{"formula": "a bilayer of α-In2Se3-type In2S3 (fourfold side up) on α-In2Se3-type In2S3 (fourfold side down) midway between AbBcA BaCcB and AbBcA CbAaC stacking", "case": "under a vertical pressure of 1 GPa, sites lettered from the bottom, anions in capitals", "xc": "optB86b-vdW", "remark": "not checked against measurements; a layer's own planes slip at some shifts, so it may keep its form only by symmetry", "energy (enthalpy) relative to AbBcA BaCcB stacking [meV per unit cell]": 33.87, "d_int (distance between the layers' facing atomic planes) [Å]": 2.874}
{"formula": "C-type Sc2O3", "case": "W substituting for Sc (WSc), site 8a, first coordination shell 6 × O, average site–O distance 2.12 Å", "xc": "r2SCAN with HSE06 band edges", "remark": "spin-orbit coupling matters here, and is left out; less sure for a partly filled d or f shell; a charge may not be stable; the host's gap may be too narrow", "(-/2-) defect level above the top of the valence band [eV]": 5.64, "(-/2-) defect level below the bottom of the conduction band [eV]": 0.06}
{"formula": "ordered Hf0.5Zr0.5O2", "sg": "Pc", "case": "Rh substituting for Hf (RhHf), μ_tot(q = -2) = 1 μB, μ_tot(q = -3) = 0 μB, q = -2 in a metastable atomic configuration", "xc": "r2SCAN meta-GGA", "remark": "such barriers missed their lab check, and real ones can be far lower", "classical electron capture barrier at charge -2 from the configuration coordinate diagram [eV]": 0.07, "Marcus barrier for electron capture in charge state -2 [eV]": 0.07}
{"formula": "gaseous Ti(NMe2)3(OSiH3)", "case": "name: tris(dimethylamido)(siloxo)titanium", "xc": "binary-encounter-Bethe (BEB) theory on Hartree-Fock orbitals with an ωB97M-V threshold", "remark": "not checked against measurements", "total electron-impact ionization cross section at 50 eV [Å²]": 29.8, "total electron-impact ionization cross section at 70 eV [Å²]": 31.9, "total electron-impact ionization cross section at 100 eV [Å²]": 31.3, "total electron-impact ionization cross section at 200 eV [Å²]": 25.1, "total electron-impact ionization cross section at 500 eV [Å²]": 14.8, "total electron-impact ionization cross section at 1000 eV [Å²]": 9.01}
{"formula": "hexagonal Ru", "sg": "P6_3/mmc", "case": "In randomly substituted for Ru, 12.0 for every 100 atomic sites of the perfect crystal", "xc": "DFT (PBEsol)", "minimum In–In nearest-neighbor distance [Å]": 2.72, "minimum interatomic distance r_min for In-Ru pairs [Å]": 2.63, "minimum Ru–Ru nearest-neighbor distance [Å]": 2.50}
{"formula": "clean Si0.5Ge0.5(100)-p(2×2) with buckled dimers", "case": "O atom (bonded to Mo) of intact adsorbed MoO2Cl2, areal coverage of 0.82 per square nanometer", "xc": "r2SCAN+rVV10", "remark": "one random arrangement of the alloy; at best metastable, as a reacted form is lower", "bond distance R(O–Mo) [Å]": 1.66, "height above the topmost non-hydrogen atom of the adsorbate-free surface [Å]": 2.6}
{"formula": "breaking of the Si-O bond in a cluster model of SiO2, SiF3-OSiH3, on reaction with HF in the aqueous phase", "case": "associative pathway, 6 additional explicit waters, etchant concentration 1 mol/L", "xc": "ωB97M-V/C-PCM//B3LYP-D4", "remark": "this method missed its lab check; no saddle was found, so a constrained structure stands in for it", "Gibbs energy of activation Δ‡G for TS1 measured from the isolated reactants (formation of the Si-F bond, 25 °C) [kJ mol⁻¹]": 47.8}
{"formula": "superlattice of alternating (001) layers of perovskite BaTiO3 and BaZrO3", "case": "2 and 2 cation planes in turn, stress-free, space group Pnc2, pseudocubic axes a ≤ b, single domain at 0 K and fixed strain", "xc": "DFT-LDA", "remark": "the same calculation in r2SCAN+rVV10 missed its lab check; the cell is polar, so this may be a frozen ferroelectric's response", "lowest eigenvalue of ε(0)": 29.3, "intermediate principal static dielectric constant": 35.8, "largest principal static dielectric constant": 55.9}
{"formula": "amorphous In-Ga oxide (In:Ga = 2:1)", "case": "O atom (bonded to 3 In and 1 Ga; 2.38 Å from the defect) at interstitial H (charge -1; as H on metal; nearest metals In at 1.9 Å, In at 2.0 Å, In at 2.3 Å, Ga at 3.2 Å and In at 3.3 Å)", "xc": "HSE06 on r2SCAN geometries", "remark": "such values missed their lab check; a learned potential made the glass; usually not the lowest form at this charge", "¹⁷O quadrupolar coupling constant C_Q [MHz]": 2.92}
{"formula": "clean cobalt (0001) surface", "case": "ordered monolayer of the carboxylic acid C7H5F9O2 (R-COOH → RCOO* + ½ H2, R = 1H,1H,2H,2H-perfluorohexyl), 3.81 molecules per square nanometre, with 2 in the computational cell", "xc": "optB88-vdW on rev-vdW-DF2 geometries", "remark": "not checked against measurements", "reaction energy per molecule relative to the uncoated surface and gas-phase molecules (negative = favorable) [eV]": -1.78}
{"formula": "reaction TiCpCl3* → Ti(cyclo[CCHCHCHCH])Cl3* + H* on Si-terminated C54-TiSi2(111) precovered with 17.6 Ti per nm²", "case": "cell cross-section 1.36 nm^2", "xc": "optB88-vdW//rev-vdW-DF2", "remark": "the same calculation in rev-vdW-DF2 missed its lab check on clean surfaces' barriers; the program warned about an electronic state; an adsorbed state may be short-lived; it may split as it lands; only an estimate, as no saddle converged; further bonds break past the saddle", "Ea from the adsorbed reactant [eV]": 0.53}
{"formula": "gas-phase dissociation AsH(OiPr)2⁺ → As(OiPr)2 + H⁺", "xc": "ωB97M-V//ωB97X-D3(BJ)", "remark": "not checked against measurements", "fragmentation energy at 0 K [eV]": 7.75}